DFT results

PBEsol predicts that trigonal K4O6SSe (P3m1) has a volume of 18.4 Å³/atom. r²SCAN+D3(BJ) predicts that trigonal Mo3S6Te2Ti (P3m1) has a volume of 19.8 Å³/atom. r²SCAN+SOC gives MgAuZn2Se4 (I-42m) a volume of 24.2 Å³/atom. r²SCAN+SOC gives monoclinic lanthanum aluminum telluride LaAlTe2 (Pm) ([001] axis strained uniaxially by -3.6%) a volume of 29.3 Å³/atom. MACE-MPA-0 (machine-learned potential) gives tetragonal intermetallic VAu4 (I4/mmm) (+3% equibiaxial strain in (001)) a volume of 17.4 Å³/atom. TM gives cubic PSc4Se3 (Pm-3m) (-1% equibiaxial strain in (111)) a volume of 19.4 Å³/atom. PBEsol gives orthorhombic BiPSiZn (I212121) a volume of 23.7 Å³/atom. PBEsol0+SOC predicts that tetragonal cadmium mercury telluride Cd3Hg2Te5 (I-4m2) has a volume of 33.7 Å³/atom.